bare Cu(111) surface relative to amorphous SiO₂ with 4.1 OH nm⁻², initial uptake of triethylaluminium after the inhibitor (dimethylamino)trimethylsilane (100 Pa; a layer with a one-molecule gap in each cell wherever it stays), precursor at 10 Pa by transition-state theory on r2SCAN+rVV10 (no better than guessing on published processes) (remark: this method missed its lab check on sticking probabilities; first steps on ideal surfaces, not a film's selectivity; one patch of a glass that a learned potential made; the slab has a lower form; this approach missed its lab check on selectivity; uptake on Cu(111) may be too high; uptake on SiO2 may be too high) → log10 of the uptake rate on Cu(111) over that on SiO2 (150 °C) 1.7, log10 of the uptake rate on Cu(111) over that on SiO2 (250 °C) 2.5